First-principles data

MgBeZn2S4 (space group I-42m) | HSE06 hybrid DFT | average volume per atom 18.9 Å^3/atom